a regular Al-O bond near the interface of amorphous Al2O3 on amorphous SiO2, 0.6 Å into the amorphous Al2O3 from interface 1, total charge 0, reaction: among the atoms of Al-O + HF, a step that breaks Al-O, Al-O, Al-F and O-H and forms Al-F, Al-F, O-H and O-H by HSE06 (remark: one path at one site in one model; not checked against measurements) → initial-state energy relative to the isolated neutral site and gas-phase HF -0.98 eV, FS energy referenced to the separated reactants, neutral site and gas-phase HF -0.68 eV
a regular Si-O bond near the interface of SiO2 on the polar faces of Al0.25Ga0.75N, 1.6 Å into the amorphous SiO2 from interface 1, the metal face, (0001), of Al0.25Ga0.75N against SiO2, total charge 0, reaction: Si-O + HF → Si-F + H-O by r²SCAN (remark: one path at one site in one model; may include a change elsewhere in the stack; not checked against measurements) → initial-state energy relative to the isolated neutral site and gas-phase HF -0.69 eV, apparent activation energy relative to the separated neutral site and gas-phase HF 0.93 eV, FS energy referenced to the separated reactants, neutral site and gas-phase HF -1.83 eV
non-defective Si-O bond near the SiO2-on-Si0.5Ge0.5(001) interface (Si0.5Ge0.5 strained to Si), 0.6 Å into the Si0.5Ge0.5 from interface 1, total charge 0, reaction: Si-O + HF → Si-F + H-O by r2SCAN+rVV10 (remark: one path at one site in one model; not checked against measurements) → initial-state energy relative to the isolated neutral site and gas-phase HF -0.20 eV, apparent activation energy relative to the separated neutral site and gas-phase HF 0.82 eV, FS energy referenced to the separated reactants, neutral site and gas-phase HF 0.41 eV
near-interface V_O for SiO2 on the polar c-plane faces of 4H-SiC, 3.5 Å into the amorphous SiO2 from interface 1, the Si face, (0001), of 4H-SiC against SiO2, total charge 0, reaction: Si-Si + HF → Si-F + H-Si by r²SCAN (remark: one path at one site in one model; only one step of a longer route, starting from an intermediate; not checked against measurements) → initial-state energy relative to the isolated neutral site and gas-phase HF 0.15 eV, apparent activation energy relative to the separated neutral site and gas-phase HF 0.85 eV, FS energy referenced to the separated reactants, neutral site and gas-phase HF -2.42 eV